Simulation summary

compound  symmetry  method  atomic volume [Å³/atom]
Al3PAs2  P3m1  GFN1-xTB (tight binding)  21.5